CaBi$_6$O$_4$(PO$_4$)$_4$ (#2) by r²SCAN -> √⟨u²⟩ per Cartesian component for Ca at 0 K 0.055 angstrom, √⟨u²⟩ per Cartesian component for Bi at 0 K 0.032 angstrom, √⟨u²⟩ per Cartesian component for P at 0 K 0.041 angstrom, √⟨u²⟩ per Cartesian component for O at 0 K 0.061 angstrom
InAlTe$_2$ (#140) by r2SCAN+rVV10 -> energy above the ground-state hull 0.0 meV per atom, cohesive energy 3.30 eV atom⁻¹, mass density 5.44 g/cm3, energy of formation including the spin-orbit interaction -0.439 eV atom⁻¹
Ag2F3 (C2/c) by r²SCAN -> c$_v$ at 298 K 0.420 J g⁻¹ K⁻¹
La$_2$SnO$_5$ (#62) by r²SCAN -> √⟨u²⟩ per Cartesian component for La at 0 K 0.036 angstrom, √⟨u²⟩ per Cartesian component for Sn at 0 K 0.031 angstrom, √⟨u²⟩ per Cartesian component for O at 0 K 0.060 angstrom
FeTaTe$_3$ (#11) by r2SCAN+rVV10 (remark: may be too low, without LO-TO splitting) -> highest phonon frequency ω$_{max}$ 269 cm^-1
SrPt5 (P6/mmm) by r²SCAN -> ρ (I ∥ a) at room temperature 20 μΩ-cm, electrical resistivity along the c axis at room temperature 14 μΩ-cm
β-FeP$_4$, at 600 K by r²SCAN -> lattice thermal conductivity (κ$_l$) along [100] 26 W/mK, b-direction phonon thermal conductivity k$_{ph}$ 21 W/mK, lattice thermal conductivity κ$_l$ in the c direction 19 W/mK
CuIn$_5$S$_8$ (#5), at 600 K by r²SCAN -> median MFP of heat-carrying phonons 45 nm, median group velocity of heat-carrying phonons 2.1 km s⁻¹, median τ$_{ph}$ (heat carriers) 19 ps
CaZrO3 (Cmcm), at 300 K by r²SCAN -> phonon frequency below which 50% of the heat is carried for a grain size of 100 nm 129 cm^-1, phonon frequency below which 90% of the heat is carried for a grain size of 100 nm 329 cm^-1
YAgTeSe (#35) by r2SCAN+rVV10 -> √⟨u²⟩ per Cartesian component for Ag at 0 K 0.054 angstrom, √⟨u²⟩ per Cartesian component for Y at 0 K 0.043 angstrom, √⟨u²⟩ per Cartesian component for Te at 0 K 0.040 angstrom, √⟨u²⟩ per Cartesian component for Se at 0 K 0.045 angstrom
Sr2ZrO4 (Pbam), at 600 K by r²SCAN -> lattice thermal conductivity (κ$_l$) along [100] 2.6 W/mK, b-direction phonon thermal conductivity k$_{ph}$ 2.8 W/mK, lattice thermal conductivity κ$_l$ in the c direction 4.5 W/mK
Bi$_2$InSe$_4$ (#166) by r2SCAN+rVV10 -> shortest Bi–Se bond length 2.85 angstrom, shortest In–Se bond length 2.89 angstrom